Computed values

compound & system & method & sum of Al atomic spin populations [electrons] & sum of O atomic spin populations [electrons] & sum of Y atomic spin populations [electrons] \\
\hline
sapphire (alumina) & Y–Y complex (Y$_{\mathrm{Al}}$–Y$_{\mathrm{Al}}$), +1 charge state, S = 1/2, symmetry close to C1 & PBEsol on HSE06 geometries & -0.01 & 1.00 & 0.01 \\